| Formula | Symmetry | Case | Functional | Remark | Calculated widest gap near the Fermi level [eV] |
|---|---|---|---|---|---|
| Ba4Ta2O9 | P63/m | substitutional H on the O site (5-fold site), substitution level 1/18 | ωB97X | doubtful | 5.593 |